{"formula": "ionizing electron collision with gas-phase CH2=CF that yields the C2HF cation, a neutral H atom and 2 free electrons", "case": "parent molecule: 1-fluorovinyl radical", "xc": "ωB97M-V//ωB97X-D3(BJ)", "remark": "not checked against measurements", "thermodynamic energy threshold E_thr at 0 K [eV]": 13.14}
{"formula": "the gas-phase dissociative ionization e⁻ + Rh(CO)(PF3) → Rh(CO)⁺ + PF3 + 2 e⁻", "xc": "r²SCAN-D4//ωB97X-D3(BJ)", "remark": "not checked against measurements", "thermodynamic energy threshold E_thr at 0 K [eV]": 9.78}
{"formula": "gas-phase dissociative ionization e⁻ + HfEt(NMe2) → Hf(NMe2)⁺ + C2H5 + 2 e⁻", "xc": "r²SCAN-D4//ωB97X-D3(BJ)", "remark": "not checked against measurements; the spin-orbit correction may lower a closed shell slightly too much", "thermodynamic energy threshold E_thr at 0 K [eV]": 8.57}
{"formula": "electron-induced heterolysis CF3CF2CHF2 → CHF2CF2⁺ + CF3⁻ in the gas phase", "case": "parent molecule: 1,1,1,2,2,3,3-heptafluoropropane", "xc": "ωB97M-V//ωB97X-D3(BJ)", "remark": "not checked against measurements", "thermodynamic energy threshold E_thr at 0 K [eV]": 11.00}